Calculated properties

At the PET-MAD-S 1.6 (machine-learned potential) level, TaW3C2N2 (Cm) (+1.6% uniaxial strain along [001]) shows a cell volume per atom of 10.6 Å³ per atom.

At the DFT (PBEsol) level, Mg6Zn4Se2TeS7 (Pm) shows a cell volume per atom of 22.7 Å³ per atom.

At the r2SCAN meta-GGA level, copper cadmium germanium selenide (Cu₂CdGeSe₄) (Aem2, No. 39) shows a cell volume per atom of 23.2 Å³ per atom.

At the DFT (PBEsol) level, MgHg₂S₃ (Cc, No. 9) (ε_[010] = -1.2%, uniaxial) shows a cell volume per atom of 24.3 Å³ per atom.